DFT results

Hf2SSeTe2 in No. 25, at 1 GPa
functional: HSEsol
calculated band gap: 0.00 eV